Calculated properties

r2SCAN run on CuSc5S8 (#216) finished: energy above hull = 40 meV/atom, cohesive energy = 5.36 eV/atom, density = 3.06 g/cm³